DFT results

formula; space group; functional; remark; result
K4Ag3Br10; I4/mmm; r²SCAN+rVV10; -; "width of the hyperbolic frequency range 0.03 eV; average interband contribution to Im(ε) in the 800–2500 nm range 7.9"
Li3Rh2IrO6; C2/m; DFT (r2SCAN); -; "E_above_hull 53 meV per atom; energy of cohesion 4.66 eV/atom; density 7.47 g/cc; E_form (SOC) -1.353 eV/atom"
PtVS4; P1; r²SCAN+rVV10; -; "linear pressure coefficient of E_g -87.3 meV/GPa; calculated V(dE_g/dV) 2.87 eV; calculated volume deformation potential of the minimum direct band gap 3.10 eV; d ln μ/d ln V of the magnetic moment μ 0.21; incompressibility K 32.9 GPa"
SrCl2F8; I422; DFT (r2SCAN); -; "E_above_hull 33 meV per atom; energy of cohesion 2.65 eV/atom; density 2.94 g/cc"
InCoCsF6; Imma, orthorhombic; r²SCAN+U; -; "shortest Co–F distance 1.98 Å; shortest In–F distance 2.06 Å; shortest Cs–F distance 3.07 Å"
Ir8ScY3; R3m, rhombohedral; DFT (r2SCAN); -; "principal EFG component V_zz at the Sc site -0.31 ×10²¹ V/m²; asymmetry parameter η of the Sc EFG tensor 0.00; size of the Sc NMR quadrupolar coupling C_Q 1.64 MHz; highest zero-field quadrupole resonance frequency of the Sc nuclei 0.351 MHz"
Mn2Hf; P63/mmc, hexagonal; DFT (r2SCAN); metallic, and in good metals electrons carry most of the heat; "bulk-to-shear modulus ratio 1.02; speed of longitudinal sound waves 4.61 km s⁻¹; shear sound velocity 3.00 km s⁻¹; average speed of sound 3.29 km s⁻¹; T_Debye 390 K; minimum lattice thermal conductivity 0.94 W m-1 K-1"
GaY3S2; Immm, orthorhombic; DFT (r2SCAN); -; "mean Bader basin volume V_Bader of Y 15.9 Å3; mean Bader basin volume V_Bader of Ga 33.0 Å3; mean Bader basin volume V_Bader of S 27.7 Å3"